With r2SCAN, we obtain for monoclinic Al3In2N5 (100) [C2, No. 5] (14.6 Å thin film) an electron affinity of 3.33 eV.
With r2SCAN, we obtain for Pt replacing Cu (Pt_Cu) in tetragonal CuNiSc [I4mm, No. 107] (1 in every 9 substituted) a substitution energy of -1.34 eV.
With PBEsol, we obtain for neutral antisite P on the As sublattice (P_As) (next to 2 Nb and 4 Ta) in monoclinic Nb4Ta2As3P3 [Cm, No. 8] (36-atom supercell, elemental reference states) a defect formation energy of -0.75 eV.
Calculations on rhombohedral Nb2Pb3O8 [R-3m, No. 166] with TM yield a mean electron mass of 1.24 electron masses.
With r2SCAN, we obtain for monoclinic SnSrS2 (010) [P2_1/m, No. 11] (6.2 Å thin film) an electron affinity of 3.69 eV.
Calculations on Lu substituting for Gd in GdNiAl [P-62m] (1 in 9) with r2SCAN yield a density of states within about 0.4 eV of the Fermi level of 0.668 states/eV per atom, a spin polarisation near the Fermi level of 6.24 %, a net spin moment of the cell of 58.85 μB and a largest spin moment on one atom of 7.169 μB.
With rVV10, we obtain for Hf replacing W (Hf_W) in 2H-WSe2 (1 in every 8 substituted) a substitution energy of -0.95 eV.
Calculations on tetragonal Ag3NiHf2 (110) [P4mm, No. 99] (9.7 Å thin film) with PBEsol yield a density of states within about 0.2 eV of the Fermi level of 0.654 states/eV per atom and a largest spin moment on one atom of 0.000 μB.
Calculations on Cd replacing Ga (Cd_Ga) in orthorhombic Ga4Zn3Mg2 [Fmmm, No. 69] (1 in every 16 substituted) with HSE06 yield a substitution energy of -0.01 eV.
Calculations on tetragonal NiRbC2N2Cl [I4/mmm, No. 139] with OFR2 yield a largest spin moment on one atom of 1.526 μB.
Calculations on tetragonal TiZrHf2Ba4S12 [I4mm, No. 107] with SevenNet-l3i5 (machine-learned potential) yield a highest zone-centre vibration of the computed cell of 460.1 cm⁻¹.
Calculations on Pd substituting for Ru in Ti2TaRu4Al [P4/mmm] (1 in 16) with r2SCAN yield a substitution energy of 1.02 eV.